First-principles data

| compound | space group | theory | result |
|---|---|---|---|
| Au2SrBa3O | No. 12 | TASK | density of states within about 0.2 eV of the Fermi level 0.703 states/eV per atom |
| TiPbGe2O7 | No. 5 | HSE06 | mean distance from the Pb site to its 4 nearest neighbours 2.411 Å |